Simulation summary

compound & space group & system & theory & remark & electron affinity χ [eV] & observed \\
\hline
Pb4SnS5 & Immm & (010) surface, 11.6 Å film & r2SCAN & - & 2.93 & - \\
WSSe & P$\bar{3}$m1 & two-dimensional (2D) nanosheet, number of layers: 1 & PBE & doubtful & 3.94 & - \\
TiSiC2 & P63mc & (11-20) surface, 4.8 Å film & PBE & - & 4.32 & - \\
MnS$_2$ & P$\bar{1}$ & two-dimensional (2D) nanosheet, 2-layer stack & r2SCAN+rVV10 & doubtful & 5.34 & - \\
BiTeI & P63mc & sheet, 2 layers & PBE0@PBE & doubtful & 3.50 & - \\
ordered In$_{0.5}$Ga$_{0.5}$S & P6$_3$mc & two-dimensional (2D) nanosheet, number of layers: 1 & optB88-vdW & doubtful & 4.48 & - \\
LiNbS$_3$ & R3c & (11$\bar{2}$0) slab, 9.5 Å thick film & PBE & - & 5.18 & - \\
Hf$_2$PS$_2$Cl & Pm & two-dimensional (2D) nanosheet, 4-layer stack & PBE+D3(BJ) & doubtful & 5.31 & - \\
SnGeSSe3 & Pm & sheet, 2 layers & SCAN & doubtful & 5.55 & - \\
2H-ZnS & - & (11$\bar{2}$0) slab, 5.7 Å thick film & PBEsol & - & 3.41 & ZnS (cubic, F-43m): electron affinity = 3.9 eV (298 K) \\
3R-MoS2 & R3m & sheet, 5 layers & PBE & doubtful & 4.11 & MoS2 (P63/mmc): electron affinity = 4 eV \\
α-quartz SiO$_2$ & P3$_2$21 & (0001) slab, 5.5 Å thick film & revPBE & - & 4.45 & SiO2 (amorphous): electron affinity = 0.9 eV (300 K, approximate) \\
In3GaTe2SeS & - & sheet & HSE06 & - & 4.14 & - \\
CdI2-type GeI2 & P-3m1 & sheet, 2 layers & PBE & - & 3.76 & - \\
ilmenite-type ZnGeO$_3$ & - & (11$\bar{2}$0) slab, 7.5 Å thick film & PBEsol & - & 5.25 & - \\
SnSi$_2$Ge$_3$ & P3m1 & (11$\bar{2}$0) slab, 4.0 Å thick hydrogen-passivated film & HSE06 & - & 2.61 & - \\